Calculated properties

- amorphous InGaZnO4 of low density (5.24 g/cm³), O atom (bonded to 1 In, 1 Ga and 1 Zn; 3.70 Å from the defect) at interstitial H (charge +1; as a hydroxyl; nearest metals Zn at 2.5 Å, In at 2.7 Å, Ga at 3.2 Å, Ga at 3.4 Å and Zn at 3.5 Å): LAK on r²SCAN geometries (remark: such values missed their lab check; a learned potential made the glass) C_Q(¹⁷O) 4.63 MHz
- Mn adatom on W(110): transition-state theory on PBEsol with r²SCAN+rVV10's prefactor (remark: the same calculation in r2SCAN+rVV10 missed its lab check on barriers) rate constant k_hop(25 °C) per path, easiest direction 220000 s⁻¹, rate constant k_hop(100 °C) per path, easiest direction 5.7e+06 s⁻¹, rate constant k_hop(250 °C) per path, easiest direction 2.4e+08 s⁻¹, rate constant k_hop(400 °C) per path, easiest direction 1.9e+09 s⁻¹
- an isolated pair of neutral Be and Xe atoms, lowest electronic state found, head-on collision, by centre-of-mass energy: scalar-relativistic ωB97M-V (remark: not checked against measurements) distance of closest approach r0 at E = 1 eV 2.424 angstrom, distance of closest approach r0 at E = 3 eV 1.951 angstrom, distance of closest approach r0 at E = 10 eV 1.528 angstrom, distance of closest approach r0 at E = 30 eV 1.204 angstrom, distance of closest approach r0 at E = 100 eV 0.859 angstrom, distance of closest approach r0 at E = 300 eV 0.605 angstrom
- MFM capacitor at V = 0 (film: Pca21 Hf0.5Zr0.5O2 (001), both electrodes: TiN (111) with Ti termination), 4 cation planes thick, ordered alloy, rock-salt TiN strained to fit the film, abrupt single-domain model, polarization counted from cubic fluorite: r²SCAN+rVV10 (remark: not checked against measurements) minimum principal strain of the electrode matched to the film (tensile positive) 1.2 %, higher principal epitaxial strain of the electrode on the film (tensile positive) 1.4 %
- amorphous In-Ga-Zn oxide (In:Ga:Zn = 4:2:3), O atom (bonded to 3 In and 1 Zn; 2.55 Å from the defect) at an O vacancy holding two H (charge 0; as two H on metals; the missing O was bonded to 2 In and 2 Ga; nearest metals Ga at 1.7 Å, Ga at 2.2 Å, In at 2.4 Å, In at 2.4 Å and Zn at 3.6 Å): r²SCAN (remark: not checked against measurements; a learned potential made the glass; with the core hole its sign may differ) initial-state ΔBE(O 1s) vs. the O mean in the defect-free film 0.08 eV, initial-state oxygen 1s core-electron binding energy minus that of the same atom without the defect 0.16 eV
- gas-phase reaction ScPhCl2 → ScCl2 + Ph: a collision-limit estimate on PBE0-D3(BJ) (remark: not checked against measurements) log10 of an upper bound on the high-pressure rate constant in s⁻¹ at 200 °C -17.4, log10 of an upper bound on the high-pressure rate constant in s⁻¹ at 300 °C -11.2, log10 of an upper bound on the high-pressure rate constant in s⁻¹ at 400 °C -6.8
- gas-phase ion-pair formation e⁻ + GeCl3(dmae) → GeCl3⁻ + dmae⁺ (rearranged) + e⁻, dmae: 2-dimethylaminoethoxo: ωB97M-V//ωB97X-D3(BJ) (remark: not checked against measurements) thermochemical threshold at 0 K 4.74 eV
- gas-phase reaction AsH2Br → AsH + HBr: transition-state theory on PBE0-D3(BJ)//ωB97M-V (remark: not checked against measurements; the products need a change of spin) log10 of the high-pressure-limit unimolecular rate constant k∞ in s⁻¹ at 200 °C -10.4, log10 of the high-pressure-limit unimolecular rate constant k∞ in s⁻¹ at 300 °C -6.1, log10 of the high-pressure-limit unimolecular rate constant k∞ in s⁻¹ at 400 °C -3.0
- amorphous In-Ga-Zn oxide (In:Ga:Zn = 1:4:1), O atom (bonded to 1 In and 2 Ga at 1.86 to 2.11 Å) (the higher in coupling of 2 such), defect-free, quenched sample 1: LAK on r²SCAN geometries (remark: such values missed their lab check; a learned potential made the glass) C_Q(¹⁷O) 3.67 MHz
- oxygen-vacancy–sulfur complex near the interface of an amorphous Al2O3 film on amorphous InGaZnO4, 1.2 Å into the amorphous Al2O3 from interface 1: r²SCAN (remark: one site in one model; includes a wider rearrangement of the stack; a lower structure may be missing; not checked against measurements) binding energy of S relative to a free S atom (positive if bound), charge state +2 before and after binding 0.00 eV, energy gain on capture of a free S atom (positive if bound), Fermi level at the a-InGaZnO4 valence band maximum 0.00 eV, binding energy of S relative to a free S atom (positive if bound), Fermi level at midgap of amorphous InGaZnO4 0.96 eV, binding energy of S relative to a free S atom (positive if bound), Fermi level at the CBM of amorphous InGaZnO4 2.47 eV
- gas-phase dissociative ionization e⁻ + ZrCp2Me → ZrCp2⁺ + CH3 + 2 e⁻: PBE0-D3(BJ)//ωB97X-D3(BJ) (remark: not checked against measurements) thermochemical threshold at 0 K 8.03 eV
- Si(100)-(2×1), with one NH2 and one H on each dimer, and every NH2 on the same side of the row, recoil ejection of SiH from the surface, kick along the outward normal to the group SiH as a whole, which has 3 Si-Si bonds to the surface and whose Si lies 2.28 Å below the highest atom, 1.18 nm² cell at 0 K, one trajectory after a recoil of 9.659 eV: r²SCAN molecular dynamics restoring force on the SiH group at t = 6.85 fs 3.70 eV/Å, restoring force on the SiH group at t = 14.22 fs 4.98 eV/Å, restoring force on the SiH group at t = 22.77 fs 4.62 eV/Å, restoring force on the SiH group at t = 33.27 fs 1.67 eV/Å, restoring force on the SiH group at t = 46.27 fs 1.14 eV/Å, restoring force on the SiH group at t = 62.04 fs 1.21 eV/Å
- cubic diamond (C), Mg interstitial defect (Mg_i), neutral: HSE (remark: from a small supercell, whose images affect the defect strongly) shortest Mg–C interatomic distance 1.70 angstrom, radial force constant of the shortest Mg–C pair 33.7 eV/Å², Mg–C distance to the 2nd nearest C atom 1.73 angstrom, Mg–C stretching force constant for the 2nd nearest C atom 31.7 eV/Å², distance between Mg and its 3rd closest C neighbor 1.79 angstrom, spring constant for stretching between magnesium and the 3rd closest carbon atom 25.6 eV/Å²
- an isolated pair of neutral C and N atoms, lowest electronic state found, spin-unrestricted: scalar-relativistic r²SCAN expectation value of the S² operator with the atoms 0.6 Å apart 0.75, expectation value of the S² operator with the atoms 0.7 Å apart 0.76, expectation value of the S² operator with the atoms 0.8 Å apart 0.76, expectation value of the S² operator with the atoms 0.9 Å apart 0.76, expectation value of the S² operator with the atoms 1 Å apart 0.76
- amorphous HfO2 with 6.7 OH per nm², reaction O-[C6H11]* + MoCl5 → O-MoCl4* + [C6H11]Cl at a full inhibitor layer of 3-hexyne (bound by hexyne + H* → C6H11*; 2.5 per nm²), less one molecule per cell,, 1.19 nm² cell: r²SCAN+rVV10 (remark: not checked against measurements; one patch of a glass that a learned potential made) saddle-point energy relative to the isolated reactants 0.26 eV, transition-state energy relative to the adsorbed state 2.03 eV, energy of the adsorbed products relative to the separated reactants -1.36 eV, reaction energy from the separated reactants to the separated products -0.97 eV
- 4H-SiC [P6_3mc, no. 186], N interstitial defect neighboring a native C interstitial (N_i–C_i), 4H polytype, charge 0, spin 1/2, about C1 symmetry, nucleus: Si with 4 C at 1.85 to 1.91 Å, 2.44 Å from the atom with the most spin, mean of 2 alike: r²SCAN on HSE06 geometries (remark: this charge is never the stable one; the isotropic part lacks core polarization) ²⁹Si isotropic hyperfine coupling constant -47.3 MHz, axial component b of the ²⁹Si hyperfine tensor (A∥ = a + 2b) -3.83 MHz